Simulation summary

ZrNiSi2 (space group Cmcm), cobalt on the nickel site, on 1 of 8 sublattice sites | GGA-PBEsol (remark: doubtful: it relaxed to a cell whose proportions differ from the given one's by over 8%) | ΔE_sub: -0.1 eV
Ba2WO5 (space group Pnma), manganese on the tungsten site, on 1 of 4 sublattice sites | r2SCAN+rVV10 | total magnetic moment per cell: 1 μB | largest single-site spin moment (m_max): 1.114 μB
Y3AlO (space group Pm-3m), lanthanum on the yttrium site, on 1 of 24 sublattice sites | optB88-vdW (remark: doubtful: it includes the strain energy of another functional's geometry) | ΔE_sub: 0.3 eV
BaIrIn4 (space group Pmma), Al substituting for In (next to 2 Ir), 1 in 16 | HSE06 hybrid DFT | ΔE_sub: -0.6 eV
Ta4WSe10, bismuth on the tantalum site (site 4 of 4) in a sheet, on 1 of 8 sublattice sites | rMS-RPBEl | WF: 5.3 eV
Zr8C3N4 (space group C2/m), neutral C vacancy (site 1 of 2), 30-atom cell, from the pure elements | r2SCAN meta-GGA | formation energy E_f: 2.2 eV
BaZnO2 (space group Pna21), (100) surface, film thickness 6.3 Å | DFT-LDA | calculated bandgap: 2.0 eV
Na3POS3 (space group Cmc21), neutral H interstitial, 32-atom cell, from the pure elements | r2SCAN+D3(BJ)-ATM (remark: doubtful: it includes the strain energy of another functional's geometry) | formation energy E_f: 1.7 eV
Ag2ZnGeSe4 (space group I-4), As substituting for Se, 1 in 16 | r2SCAN+rVV10 (remark: doubtful) | calculated largest eigenvalue gap in the neighborhood of the Fermi level: 0.300 eV
InGa2AlAs4 (space group C2/m), neutral aluminum antisite on the gallium site, 32-atom supercell, referenced to the pure elements | GGA-PBEsol | formation energy E_f: -0.4 eV
WMo9 (space group P4/mmm), (110) surface, film thickness 6.6 Å | HSE12 (remark: doubtful) | electronic DOS in a window of about ±0.2 eV centered on the Fermi energy: 0.540 states/eV per atom
CuBiO2 (space group C2/m), (010) surface, film thickness 3.6 Å | HSE06 hybrid DFT | EA: 2.7 eV
RbLi2InCl6 (space group R-3), neutral hydrogen interstitial, simulation box of 30 atoms | GGA-PBEsol | calculated largest eigenvalue gap in the neighborhood of the Fermi level: 2.420 eV | calculated ε(lowest unoccupied) − ε(highest occupied): 0.387 eV
gunningite (H2ZnSO5), neutral zinc vacancy, 36-atom supercell, referenced to the pure elements | PET-OMat-S+D3(BJ) (machine-learned potential) | formation energy E_f: 6.2 eV
AgGaP2Se6 (space group P-31c), cadmium on the gallium site, on 1 of 4 sublattice sites | rev-vdW-DF2 | ΔE_sub: 0.3 eV
Ni2SeTe2 (space group P-1), (001) surface, film thickness 14.9 Å | HSEsol | WF: 5.0 eV
Ba2CuO3 (space group Immm), scandium on the copper site, on 1 of 5 sublattice sites | GGA-PBEsol (remark: doubtful: a missing or small moment may come from starting with too little spin, or none) | electronic DOS in a window of about ±0.4 eV centered on the Fermi energy: 0.160 states/eV per atom
TiMo3S2Se6 (space group P3m1), neutral sulfur vacancy (site 1 of 2), simulation box of 48 atoms | r2SCAN+rVV10 | electronic DOS in a window of about ±0.4 eV centered on the Fermi energy: 0.172 states/eV per atom
RhNi4Cu4 (space group I4/mmm), (001) surface, film thickness 3.5 Å | r2SCAN meta-GGA | WF: 4.8 eV
TaMo3S6Se2 (space group P-6m2), As substituting for S (site 3 of 3), 1 in 18 | HSE06+D3(BJ) | electronic DOS in a window of about ±0.4 eV centered on the Fermi energy: 0.237 states/eV per atom
MnPtGe (space group P-6m2), Ag substituting for Pt, 1 in 12 | GGA-PBEsol (remark: doubtful) | total magnetic moment per cell: 42.06 μB
Ta2W2O11 (space group R-3m), zirconium on the tantalum site, on 1 of 4 sublattice sites | r2SCAN+D3(BJ) | cell parameter a: 5.686 Å | lattice constant c: 25.42 Å | mean distance between the dopant and its 6 nearest neighbours: 2.066 Å | volume change per atom: 2.430 %
LiSr3TaO6 (space group R-3c), neutral oxygen vacancy, simulation box of 44 atoms | DD-RSH-CAM | calculated largest eigenvalue gap in the neighborhood of the Fermi level: 4.190 eV | calculated ε(lowest unoccupied) − ε(highest occupied): 2.661 eV
MgHg4STe4 (space group Imm2) | HSE06 hybrid DFT | calculated bandgap: 0.3 eV
beta-CoSO4, neutral oxygen vacancy (1-fold site), simulation box of 48 atoms | r2SCAN meta-GGA (remark: not the ground state) | average outward relaxation of the first-neighbor shell around the defect: -0.079 Å | maximum host-atom displacement: 0.241 Å
Ca4GeTe5 (space group I4) | HSE06 hybrid DFT | median optical excitation energy: 4.739 eV
Y2Pd2In (space group P4/mbm), (100) surface, 7.7 Å film | GGA-PBEsol | WF: 3.2 eV
Zr4NbCN4 (space group R-3m), neutral zirconium vacancy (next to 6 N), 30-atom supercell, referenced to the pure elements | SevenNet-l3i5 (machine-learned potential) | formation energy E_f: 2.9 eV
MgZrF6 (space group Fm-3m), Hf substituting for Zr, 1 in 4 | GW (G0W0@r2SCAN) | calculated largest eigenvalue gap in the neighborhood of the Fermi level: 11.40 eV | calculated ε(lowest unoccupied) − ε(highest occupied): 11.40 eV
NiSnSb (space group Pmn21), (100) surface, film thickness 10.3 Å | r2SCAN+rVV10 | WF: 4.5 eV
TlNiO3 (space group Pnma) | HSE06 hybrid DFT | electronic DOS in a window of about ±0.4 eV centered on the Fermi energy: 0.101 states/eV per atom | spin polarization near the Fermi level: 100 % | largest single-site spin moment (m_max): 1.206 μB
In2Ga2N3As (space group R3m), (11-20) surface, film thickness 5.3 Å | HSE06 hybrid DFT | calculated minimum direct band gap: 1.318 eV